Simulation summary

Compound & Space group & Case & Theory & Remark & Result \\
\hline
BiO$_2$ & P4$_2$/mnm, No. 136 & +2.4% uniaxial strain along [001] & DFT (PBEsol) & - & density of states within about 0.2 eV of the Fermi level 0.367 states/eV per atom; energy relative to the unstrained cell 4.217 meV/atom; uniaxial stress, positive in tension 3.880 GPa \\
TaNb$_2$WC$_4$ & Pmm2, No. 25 & +3% biaxial strain in the (001) plane & DFT (PBEsol) & - & density of states within about 0.2 eV of the Fermi level 0.685 states/eV per atom; energy relative to the unstrained cell 40.86 meV/atom; mean in-plane stress, positive in tension 18.99 GPa \\
TlGaBi$_2$ & P4/mmm, No. 123 & at 1.5 GPa & revPBE & doubtful & density of states within about 0.2 eV of the Fermi level 0.473 states/eV per atom \\
α-MoB$_2$ & P6/mmm, No. 191 & - & PW91 & - & density of states within about 0.2 eV of the Fermi level 0.492 states/eV per atom; mean Fermi velocity 6.479 10⁵ m/s \\
NbHfSr2O6 & P4/mmm & - & LAK & - & density of states within about 0.2 eV of the Fermi level 0.244 states/eV per atom \\
B2 HfRu & Pm-3m & - & SCAN & - & density of states within about 0.2 eV of the Fermi level 0.179 states/eV per atom; mean Fermi velocity 8.202 10⁵ m/s; shear modulus (Hill average) 112.8 GPa; Young's modulus (Hill average) 288.5 GPa; elastic constant C11 417.9 GPa; elastic constant C12 116.8 GPa \\
RuO$_2$ & P4$_2$/mnm, No. 136 & at 6 GPa & WC & - & density of states within about 0.2 eV of the Fermi level 0.529 states/eV per atom \\
W$_2$MoCo & Fm$\bar{3}$m, No. 225 & -0.8% uniaxial strain along [111] & DFT (PBEsol) & - & density of states within about 0.2 eV of the Fermi level 0.989 states/eV per atom; spin polarisation near the Fermi level -20.52 %; largest spin moment on one atom 1.114 μB; energy relative to the unstrained cell 1.045 meV/atom; uniaxial stress, positive in tension -2.875 GPa \\